{"compound": "RbSm2CuS4", "space_group": "Cmcm", "system": "at 300 K", "method": "r²SCAN", "frequency below which heat is carried (50%) [cm-1]": 43, "frequency below which heat is carried (90%) [cm-1]": 92}
{"compound": "cubic HoNiSb", "space_group": "F-43m", "system": "at T = 600 K", "method": "r²SCAN", "median free path (heat carriers) [nm]": 16, "median speed (heat carriers) [km/s]": 2.4, "median lifetime (heat carriers) [ps]": 7.0}
{"compound": "B11 TiAu", "method": "r²SCAN", "plasma energy (a) [eV]": 4.5, "plasma energy (c) [eV]": 3.0}
{"compound": "tetragonal zinc gallium telluride", "space_group": "I-42m", "system": "at T = 600 K", "method": "r2SCAN+rVV10", "lattice thermal conductivity [W/(m K)]": 3.0, "isotopically pure lattice thermal conductivity [W/(m K)]": 3.0, "lattice thermal conductivity in 100 nm grains [W/(m K)]": 2.1, "lattice thermal diffusivity [mm²/s]": 2.2, "isochoric heat capacity [MJ/(m³ K)]": 1.37, "heat capacity weighted anharmonic linewidth percent of frequency": 2.2}
{"compound": "Ba4BiSbO", "space_group": "I4mm", "method": "r2SCAN+rVV10 and r2SCAN", "largest longitudinal e [C/m²]": 0.60, "largest longitudinal d [pC/N]": 13.4, "largest shear d [pC/N]": 11.8, "size of hydrostatic d [pC/N]": 6.8, "largest longitudinal g [mV m/N]": 83.3, "largest thickness coupling k2 [%]": 4.1}
{"compound": "tetragonal Ba4SnTe5", "space_group": "I4", "method": "r2SCAN+rVV10", "isochoric specific heat at 298 K [J/(g K)]": 0.188}
{"compound": "cubic Ta4C3N", "space_group": "Pm-3m", "system": "Ta 4f core electrons, reference: tantalum, in space group 229", "method": "r²SCAN", "binding energy from the Fermi level [eV]": 23.69, "binding energy shift [eV]": 2.09, "initial state part of the shift [eV]": 2.07, "screening part of the shift [eV]": 0.02}
{"compound": "monoclinic Bi2In4S9", "space_group": "P21/m", "method": "r2SCAN+SOC", "undoped Seebeck coefficient with scattering by density of states (900 K) [μV/K]": -863}